DFT results

Formula	Space group	Method	Remark	Result	experiment
cubic Hf1 Ir1 Pt1 Zn1	F-43m	DFT (r2SCAN)	-	unscreened plasma energy of free electrons 5.78 eV; lowest plasmon 15.15 eV; plasmonic quality −ε1/ε2 at 633 nm 0.36; sunlight absorbed by an opaque piece 41 %; daylight through a 10 nm film 43 %; mean interband ε2 from 800 to 2500 nm 33	-
Ag5GaAl6	C2/m	DFT (r2SCAN)	-	resistivity times mean free path along worst axis 15.8 ×10⁻¹⁶ Ω m²	-
tetragonal Mg3 Ni2 Pd1	P4/mmm	DFT (r2SCAN)	-	resistivity times mean free path along worst axis 12.8 ×10⁻¹⁶ Ω m²; spin polarisation of current 37 %	-
orthorhombic B2 Cs2 Li1 Nd1 O6	Pbcm	DFT (r2SCAN)	-	distance to the next valence band 0.00 eV	-
monoclinic Hg3 Te4 Tl2	C2/c	r²SCAN+rVV10	-	distance to the next valence band 0.27 eV	-
orthorhombic Ga1 Pt2 Ti1	Pmmn	DFT (r2SCAN)	-	interband ε2 (0.5 eV) 46; interband ε2 (0.75 eV) 28; interband ε2 (1 eV) 31; interband ε2 (1.25 eV) 27; interband ε2 (1.5 eV) 25; interband ε2 (2 eV) 22	-
orthorhombic Mg4 Pd4 Y3	Immm	DFT (r2SCAN)	-	mean Bader basin volume (Y) 17.1 Å³; mean Bader basin volume (Mg) 7.6 Å³; mean Bader basin volume (Pd) 37.6 Å³	-
LaTiAsO2	Cmcm	DFT (r2SCAN)	-	quadrupole coupling size (Ti) 86.9 MHz; highest NQR line (Ti) 18.6 MHz; field gradient Vzz (As) -16.0 ×10²¹ V/m²; field gradient's asymmetry (As) 0.18; quadrupole coupling size (As) 121 MHz; highest NQR line (As) 60.6 MHz	-
MnC₁₂N₄H₈Se₂Cl₂	P1̄	r²SCAN+rVV10	-	nearest neighbours (C–H) 1.08 Å; nearest neighbours (C–N) 1.33 Å; nearest neighbours (N–Se) 1.78 Å; nearest neighbours (Mn–N) 2.29 Å; nearest neighbours (H–Cl) 2.50 Å	-
tetragonal C1 Co1 In1 Y2	P4/mmm	DFT (r2SCAN)	-	shear modulus 55.7 GPa; Young's modulus 140 GPa; Poisson ratio 0.26; density 6.21 g/cm³; hydrostatic bulk modulus 93.6 GPa; universal anisotropy index 1.0	-
monoclinic Br8 Ga2 Mg3	C2/m	r²SCAN+rVV10	-	mean Bader basin volume (Mg) 5.9 Å³; mean Bader basin volume (Ga) 25.7 Å³; mean Bader basin volume (Br) 37.7 Å³	-
monoclinic Ag2 Cd1 Se3 Si1 Te1	Cm	hybrid DFT (HSE06)	-	theoretical least direct gap 1.26 eV; theoretical band gap with spin-orbit coupling 1.19 eV; theoretical least direct gap with spin-orbit coupling 1.19 eV	-
rhombohedral Li1 S2 Yb1	R-3m	DFT (r2SCAN)	-	elastic constant (C11) 114 GPa; elastic constant (C12) 30.5 GPa; elastic constant (C13) 26.0 GPa; elastic constant (C33) 75.3 GPa; elastic constant (C44) 20.1 GPa; elastic constant (C14) -2.2 GPa	-
tetragonal Ga4 Ni1 Ti5	P4/mmm	DFT (r2SCAN)	metallic, and in good metals electrons carry most of the heat	bulk over shear modulus 1.80; longitudinal sound speed 5.98 km/s; transverse sound speed 3.38 km/s; mean sound speed 3.76 km/s; Debye temperature 453 K; minimum lattice thermal conductivity 1.2 W/(m K)	-
orthorhombic As3 Mn3 Ni2 Rh1	Amm2	DFT (r2SCAN)	-	largest spin moment within a sphere 3.87 μB	-
orthorhombic Ag5 Al1 Zn2	Pbam	DFT (r2SCAN)	-	states at the Fermi level 0.24 per eV per atom	-
orthorhombic Ag2 Br2 Cd1 Cl2	Pmn2<sub>1</sub>	r²SCAN+rVV10 shifted to the HSE06 gap	-	onset of direct absorption at 1 per μm 3.18 eV; theoretical onset above band gap 0.31 eV; onset of direct absorption at 10 per μm 4.58 eV; direct absorption at 589 nm 0.00 per μm; efficiency of an ideal solar cell 0.5 μm thick by direct absorption 3.2 %	-
orthorhombic Cu1 In1 S1 Se2 Zr1	Cmcm	DFT (r2SCAN)	-	elastic constant (C44) 17.1 GPa; elastic constant (C55) 31.2 GPa; elastic constant (C66) 23.0 GPa	-
Zr2CrIr2CuAl2	P-4m2	DFT (r2SCAN)	-	unscreened plasma energy of free electrons 2.78 eV; least unscreened plasma energy over polarisations 2.11 eV; lowest plasmon 17.91 eV; sunlight absorbed by an opaque piece 52 %; daylight through a 10 nm film 24 %; width of hyperbolic range 0.00 eV	-
monoclinic Ac2 O6 Rb3 Tl1	C2/m	r²SCAN shifted to the HSE06 gap	-	onset of direct absorption at 1 per μm 3.27 eV; theoretical onset above band gap 0.55 eV; onset of direct absorption at 10 per μm 3.53 eV; direct absorption at 589 nm 0.00 per μm; efficiency of an ideal solar cell 0.5 μm thick by direct absorption 2.1 %	-
orthorhombic Be1 Cd1 Zr1	Cmcm	DFT (r2SCAN)	-	volume 17.4 Å³ per atom	-
CoCrS3	P21/m	DFT (r2SCAN)	-	electron density of states mass 1.3 m_e; effective density of conduction states at 300 K 3.7e+19 per cm³; distance to the next conduction band of its spin 0.54 eV; distance to the conduction bottom of the other spin 0.32 eV; hole mass 1.3 m_e; hole density of states mass 1.5 m_e	-
orthorhombic Ni2 Sn1 Ti1	Cmcm	hybrid DFT (HSE06)	-	theoretical band gap 0.00 eV	Ni2 Sn1 Ti1 (Heusler, Fm-3m): band gap 0 eV (a metal, no gap)
orthorhombic Co3 Rh3 W2	Amm2	DFT (r2SCAN)	-	nearest neighbours (W–Co) 2.57 Å; nearest neighbours (W–Rh) 2.58 Å; nearest neighbours (Co–Rh) 2.60 Å	-